DFT results

compound; system; functional; remark; F trapping energy relative to the F interstitial 7.2 Å into 4H-SiC (positive = bound), EF at the gap center of 4H-SiC [eV]; F binding energy, interstitial reference 7.2 Å into the 4H-SiC (positive = bound), n-type limit with EF at the 4H-SiC CBM [eV]
F-decorated regular C-C bond near the interface of SiO2 on polar 4H-SiC faces, model 4; interface 1 (SiO2 on the silicon face, (0001), of 4H-SiC), 1.1 Å into the 4H-SiC; r2SCAN; "one site in one model; the passivant doesn't stay bonded at the defect; its depth differs with its charge; not checked against measurements"; 2.84; 2.84